Calculated properties

Calculations on Hf2MoIn (space group P4/mmm) with r2SCAN yield a density ρ of 11.81 g/cc, a formation energy with respect to competing phases of -63 meV/atom, a cohesive energy per atom of 5.46 eV/atom and a D(EF) of 0.51 per eV per atom. Calculations on SbTeSe4 (space group P2/m) with optB88-vdW yield a density ρ of 5.67 g/cc, a formation energy with respect to competing phases of 45 meV/atom and a D(EF) of 0.39 per eV per atom. With r2SCAN, we obtain for Ca₄Co₃O₁₀ (space group P2₁/c, No. 14) a density ρ of 4.36 g/cc, a formation energy with respect to competing phases of 18 meV/atom and a cohesive energy per atom of 5.15 eV/atom. With r2SCAN, we obtain for CaCu₃Mn₂Ru₂O₁₂ (space group Pn-3, No. 201) a density ρ of 6.22 g/cc, a formation energy with respect to competing phases of 14 meV/atom, a cohesive energy per atom of 4.89 eV/atom and a D(EF) of 0.22 per eV per atom. With rev-vdW-DF2, we obtain for Ge₃TeSe₂ (space group P-3m1, No. 164) a density ρ of 5.85 g/cc. Calculations on Sc₁₇B₃₆Sb (space group R-3m, No. 166) with r2SCAN yield a density ρ of 3.87 g/cc, a formation energy with respect to competing phases of 50 meV/atom, a cohesive energy per atom of 6.25 eV/atom and a D(EF) of 0.22 per eV per atom. With r2SCAN+rVV10, we obtain for Sc₃SbTe₃ (space group I4₁32, No. 214) a density ρ of 5.32 g/cc, a formation energy with respect to competing phases of 8 meV/atom, a cohesive energy per atom of 4.60 eV/atom and a D(EF) of 0.06 per eV per atom. With r2SCAN, we obtain for PrNiGe3 (space group Cmmm) a density ρ of 7.33 g/cc, a formation energy with respect to competing phases of 7 meV/atom and a D(EF) of 0.27 per eV per atom. With r2SCAN, we obtain for PdCuGe24Si32P6 (space group P1) a density ρ of 3.75 g/cc, a formation energy with respect to competing phases of 76 meV/atom and a cohesive energy per atom of 4.21 eV/atom. With r2SCAN+U, we obtain for NiGaCrO₄ (space group P4₁22, No. 91) a density ρ of 5.74 g/cc and a formation energy with respect to competing phases of -29 meV/atom. With r2SCAN+rVV10, we obtain for RaBe(PO₄)F (space group Cc, No. 9) a density ρ of 5.64 g/cc, a formation energy with respect to competing phases of -35 meV/atom and a cohesive energy per atom of 5.86 eV/atom. With r2SCAN+U, we obtain for MnVO₄ (space group Imma, No. 74) a density ρ of 4.46 g/cc and a formation energy with respect to competing phases of 5 meV/atom. Calculations on 2H-AgCoO2 (space group P63/mmc) with r2SCAN+U+rVV10 yield a density ρ of 7.65 g/cc and a formation energy with respect to competing phases of -93 meV/atom. Calculations on Fe₅Ga₃Sn₂ (space group Cmcm, No. 63) with r2SCAN yield a density ρ of 7.87 g/cc, a formation energy with respect to competing phases of 130 meV/atom, a cohesive energy per atom of 3.80 eV/atom and a D(EF) of 0.49 per eV per atom. With r2SCAN, we obtain for HoPtIn (space group P-62m, No. 189) a density ρ of 12.34 g/cc, a formation energy with respect to competing phases of -67 meV/atom and a D(EF) of 0.78 per eV per atom. With r2SCAN+D4, we obtain for zinc telluride (space group P4/nmm, No. 129) a density ρ of 5.72 g/cc and a formation energy with respect to competing phases of 146 meV/atom. In the lab, ZnTe (cubic, F-43m) shows a density of 5.636 g/cm³ (single crystal, 298 K). Calculations on Ruddlesden-Popper Sr₃Fe₂O₇ with r2SCAN yield a density ρ of 5.49 g/cc, a formation energy with respect to competing phases of 0 meV/atom, a cohesive energy per atom of 5.31 eV/atom and a D(EF) of 0.12 per eV per atom. With r2SCAN+rVV10, we obtain for aluminum monoselenide (space group P6₃/mmc, No. 194) a density ρ of 3.51 g/cc, a formation energy with respect to competing phases of 11 meV/atom and a cohesive energy per atom of 4.04 eV/atom. With r2SCAN+rVV10, we obtain for Zn₂BeO₃ (space group Cmc2₁, No. 36) a density ρ of 5.33 g/cc, a formation energy with respect to competing phases of 17 meV/atom and a cohesive energy per atom of 4.73 eV/atom. Calculations on GeVO₄ (space group I4₁md, No. 109) with r2SCAN+U yield a density ρ of 5.43 g/cc and a formation energy with respect to competing phases of -1 meV/atom. With r2SCAN, we obtain for SrIr₄Ga₂Ge₄ (space group I-42m, No. 121) a density ρ of 10.70 g/cc, a formation energy with respect to competing phases of -10 meV/atom and a cohesive energy per atom of 5.24 eV/atom. With PBEsol, we obtain for Zr₁₅N₁₆ (space group P-1, No. 2) a density ρ of 7.07 g/cc, a formation energy with respect to competing phases of 2 meV/atom and a D(EF) of 0.29 per eV per atom. With r2SCAN, we obtain for WCr₁₁Si₂₄ (space group F222, No. 22) a density ρ of 5.61 g/cc, a formation energy with respect to competing phases of 32 meV/atom and a cohesive energy per atom of 4.64 eV/atom. With r2SCAN, we obtain for Ta₆S (space group P-1, No. 2) a density ρ of 15.17 g/cc, a formation energy with respect to competing phases of -1 meV/atom, a cohesive energy per atom of 7.56 eV/atom and a D(EF) of 0.50 per eV per atom. Experiment gives Ta6S (C2/c) a density of 15.18 g/cm³ (X-ray density).